DFT results

formula & symmetry & functional & remark & ΔEf [eV/atom] & expt. \\
\hline
Ir1 O6 Rh1 Sr1 & No. 163 & PBEsol & - & -1.31 & - \\
calcium borophosphate (CaBPO5) & No. 154 & r2SCAN & - & -2.92 & - \\
Cd2TlAlCl4 & Cm & r2SCAN & - & -1.08 & - \\
Sb8 Sc3 Y5 & No. 166 & MACE-MPA-0 (machine-learned potential) & - & -1.07 & - \\
BaPdP2 & Cmcm & WC & doubtful: it includes the strain energy of another functional's geometry & -0.90 & - \\
AgAuGa2Se8 & P-1 & r²SCAN+SOC & doubtful: it includes the strain energy of another functional's geometry & -0.19 & - \\
Hf2Nb2Ge3 & C2/m & LDA & doubtful: it includes the strain energy of another functional's geometry & -0.43 & - \\
triclinic WO3 & P-1 & LDA & doubtful: it includes the strain energy of another functional's geometry & -2.62 & formation enthalpy = -843 kJ/mol (triclinic) \\
C6H28N6S6Ge2 & P-1 & mBEEF & doubtful: it includes the strain energy of another functional's geometry & -0.27 & - \\
Pb9SnBi2 & P4/mmm & PBEsol & - & -0.01 & - \\
CaLa3Rh2Si2 & P1 & PBEsol & - & -0.70 & - \\
H4 In4 K1 Rb3 Sb4 & No. 160 & HSE06 & - & -0.34 & - \\